According to r²SCAN, AlAu₄Y₂Ca in R-3m, no. 166 has a partial DOS of Ca 3d states at EF per eV and Ca atom of 0.28, a partial DOS of Y 4d states at EF per eV and Y atom of 0.87, a partial DOS of Au 5d states at EF per eV and Au atom of 0.076 and a partial DOS of Al 3p states at EF per eV and Al atom of 0.54.
At the r²SCAN level, CuNi₂B in C2/m, no. 12 shows a partial DOS of Ni 3d states at EF per eV and Ni atom of 0.47, a partial DOS of Cu 3d states at EF per eV and Cu atom of 0.15 and a partial DOS of B 2p states at EF per eV and B atom of 0.22.
According to r²SCAN, Pt₈RhV₂ in C2/m, no. 12 has a partial DOS of V 3d states at EF per eV and V atom of 1.25, a partial DOS of Rh 4d states at EF per eV and Rh atom of 1.44 and a partial DOS of Pt 5d states at EF per eV and Pt atom of 0.70.
At the r²SCAN level, TaY₂C₂ in C2/c, no. 15 shows a partial DOS of Y 4d states at EF per eV and Y atom of 0.57, a partial DOS of Ta 5d states at EF per eV and Ta atom of 0.46 and a partial DOS of C 2p states at EF per eV and C atom of 0.080.
According to r²SCAN, OsNb₂B₂ in P4/mnc, no. 128 has a partial DOS of Nb 4d states at EF per eV and Nb atom of 0.66, a partial DOS of Os 5d states at EF per eV and Os atom of 0.65 and a partial DOS of B 2p states at EF per eV and B atom of 0.096.
According to r²SCAN, In₂ZnAgBa in Imm2, no. 44 has a partial DOS of Ba 5d states at EF per eV and Ba atom of 1.03, a partial DOS of Ag 4d states at EF per eV and Ag atom of 0.052, a partial DOS of Zn 3d states at EF per eV and Zn atom of 0.009, a partial DOS of In 5s states at EF per eV and In atom of 0.052 and a partial DOS of In 5p states at EF per eV and In atom of 0.62.
According to r²SCAN, Ta2Nb3O12 in Pbcn has a partial DOS of Ta 5d states at EF per eV and Ta atom of 1.17, a partial DOS of Nb 4d states at EF per eV and Nb atom of 0.80 and a partial DOS of O 2p states at EF per eV and O atom of 0.040.
According to r²SCAN, YAl2Si2 in P-3m1 has a partial DOS of Y 4d states at EF per eV and Y atom of 0.70, a partial DOS of Al 3p states at EF per eV and Al atom of 0.13 and a partial DOS of Si 3p states at EF per eV and Si atom of 0.10.
At the r²SCAN level, ZnRh₆Ni in C2/m, no. 12 shows a partial DOS of Ni 3d states at EF per eV and Ni atom of 1.17, a partial DOS of Rh 4d states at EF per eV and Rh atom of 0.88 and a partial DOS of Zn 3d states at EF per eV and Zn atom of 0.022.
According to r²SCAN, LiSmSn in P63mc has a partial DOS of Sm 5d states at EF per eV and Sm atom of 0.39, a partial DOS of Sn 5s states at EF per eV and Sn atom of 0.002 and a partial DOS of Sn 5p states at EF per eV and Sn atom of 0.081.
According to r²SCAN, Pd₅BaSi₂ in Immm, no. 71 has a partial DOS of Ba 5d states at EF per eV and Ba atom of 0.50, a partial DOS of Pd 4d states at EF per eV and Pd atom of 0.23 and a partial DOS of Si 3p states at EF per eV and Si atom of 0.56.
At the r2SCAN+rVV10 level, Na2CeSnSe4 in P2/m shows a partial DOS of Ce 5d states at EF per eV and Ce atom of 0.27, a partial DOS of Ce 4f states at EF per eV and Ce atom of 4.68, a partial DOS of Sn 5s states at EF per eV and Sn atom of 0.82, a partial DOS of Sn 5p states at EF per eV and Sn atom of 0.024 and a partial DOS of Se 4p states at EF per eV and Se atom of 0.39.
According to r²SCAN, Sc4MgRu5 in P4/mmm has a partial DOS of Sc 3d states at EF per eV and Sc atom of 0.36 and a partial DOS of Ru 4d states at EF per eV and Ru atom of 1.22.
At the r²SCAN level, Ni₂FeCr in P4/mmm, no. 123 shows a partial DOS of Cr 3d states at EF per eV and Cr atom of 0.63, a partial DOS of Fe 3d states at EF per eV and Fe atom of 0.52 and a partial DOS of Ni 3d states at EF per eV and Ni atom of 0.42.
At the r²SCAN level, Tm4RhIn in F-43m shows a partial DOS of Tm 5d states at EF per eV and Tm atom of 0.43, a partial DOS of Rh 4d states at EF per eV and Rh atom of 0.11, a partial DOS of In 5s states at EF per eV and In atom of 0.006 and a partial DOS of In 5p states at EF per eV and In atom of 0.17.
At the r²SCAN level, Zr₂Hf₅Sc in Fmm2, no. 42 shows a partial DOS of Sc 3d states at EF per eV and Sc atom of 0.47, a partial DOS of Hf 5d states at EF per eV and Hf atom of 0.54 and a partial DOS of Zr 4d states at EF per eV and Zr atom of 0.60.
According to r²SCAN, LaGdNi4In2 in Pmm2 has a partial DOS of In 5p states at EF per eV and In atom of 0.32.
According to r²SCAN, ZrCu2Ga2 in I4/mmm has a partial DOS of Zr 4d states at EF per eV and Zr atom of 0.94, a partial DOS of Cu 3d states at EF per eV and Cu atom of 0.11, a partial DOS of Ga 4s states at EF per eV and Ga atom of 0.033 and a partial DOS of Ga 4p states at EF per eV and Ga atom of 0.24.
At the r²SCAN level, Pt2Zn11 in I-43m shows a partial DOS of Pt 5d states at EF per eV and Pt atom of 0.048 and a partial DOS of Zn 3d states at EF per eV and Zn atom of 0.003.
According to r²SCAN, PdMg₃ in P6₃/mmc, no. 194 has a partial DOS of Pd 4d states at EF per eV and Pd atom of 0.11.
At the r²SCAN level, Ti4VCo3 in Pmmm shows a partial DOS of Ti 3d states at EF per eV and Ti atom of 0.79, a partial DOS of V 3d states at EF per eV and V atom of 0.75 and a partial DOS of Co 3d states at EF per eV and Co atom of 0.20.
At the r2SCAN+rVV10 level, Bi₂Sc₂Ca₂As in I4/mmm, no. 139 shows a partial DOS of Ca 3d states at EF per eV and Ca atom of 0.37, a partial DOS of Sc 3d states at EF per eV and Sc atom of 1.60, a partial DOS of Bi 6s states at EF per eV and Bi atom of 0.015, a partial DOS of Bi 6p states at EF per eV and Bi atom of 0.060, a partial DOS of As 4s states at EF per eV and As atom of 0.006 and a partial DOS of As 4p states at EF per eV and As atom of 0.076.
At the r2SCAN+U level, Nb₂Ti₂BaO₆ in P4/mmm, no. 123 shows a partial DOS of Ba 5d states at EF per eV and Ba atom of 0.008, a partial DOS of Ti 3d states at EF per eV and Ti atom of 0.33, a partial DOS of Nb 4d states at EF per eV and Nb atom of 0.36 and a partial DOS of O 2p states at EF per eV and O atom of 0.027.
According to r²SCAN, Ir has a partial DOS of Ir 5d states at EF per eV and Ir atom of 0.83.
At the r²SCAN level, Pt₉Mn₂Ti in P4/mmm, no. 123 shows a partial DOS of Ti 3d states at EF per eV and Ti atom of 0.56, a partial DOS of Mn 3d states at EF per eV and Mn atom of 0.24 and a partial DOS of Pt 5d states at EF per eV and Pt atom of 0.81.
At the r²SCAN level, Pt₄La₃P₄ in Immm, no. 71 shows a partial DOS of La 5d states at EF per eV and La atom of 0.40, a partial DOS of La 4f states at EF per eV and La atom of 0.060, a partial DOS of Pt 5d states at EF per eV and Pt atom of 0.27 and a partial DOS of P 3p states at EF per eV and P atom of 0.18.
According to r²SCAN, W₄Sc₂Ge₃C₃ in C2/c, no. 15 has a partial DOS of Sc 3d states at EF per eV and Sc atom of 0.37, a partial DOS of W 5d states at EF per eV and W atom of 0.76, a partial DOS of Ge 4s states at EF per eV and Ge atom of 0.025, a partial DOS of Ge 4p states at EF per eV and Ge atom of 0.24 and a partial DOS of C 2p states at EF per eV and C atom of 0.095.
According to r²SCAN, BiInZr₄N₂ in P-6m2, no. 187 has a partial DOS of Zr 4d states at EF per eV and Zr atom of 0.87, a partial DOS of In 5s states at EF per eV and In atom of 0.031, a partial DOS of In 5p states at EF per eV and In atom of 0.24, a partial DOS of Bi 6s states at EF per eV and Bi atom of 0.019, a partial DOS of Bi 6p states at EF per eV and Bi atom of 0.60 and a partial DOS of N 2p states at EF per eV and N atom of 0.082.
At the r2SCAN+rVV10 level, AgEu₂Te₄ in P-4m2, no. 115 shows a partial DOS of Ag 4d states at EF per eV and Ag atom of 0.059, a partial DOS of Eu 5d states at EF per eV and Eu atom of 0.081, a partial DOS of Eu 4f states at EF per eV and Eu atom of 2.02, a partial DOS of Te 5s states at EF per eV and Te atom of 0.014 and a partial DOS of Te 5p states at EF per eV and Te atom of 0.29.
According to r²SCAN, Ni₂SmAs₂ in I4/mmm, no. 139 has a partial DOS of Sm 5d states at EF per eV and Sm atom of 0.36, a partial DOS of Ni 3d states at EF per eV and Ni atom of 0.41, a partial DOS of As 4s states at EF per eV and As atom of 0.024 and a partial DOS of As 4p states at EF per eV and As atom of 0.20.
According to r²SCAN, IrCaSiN in P4/nmm, no. 129 has a partial DOS of Ca 3d states at EF per eV and Ca atom of 0.064, a partial DOS of Ir 5d states at EF per eV and Ir atom of 0.23, a partial DOS of Si 3p states at EF per eV and Si atom of 0.062 and a partial DOS of N 2p states at EF per eV and N atom of 0.061.
At the r²SCAN level, Ga in Cmcm, no. 63 shows a partial DOS of Ga 4s states at EF per eV and Ga atom of 0.079 and a partial DOS of Ga 4p states at EF per eV and Ga atom of 0.22.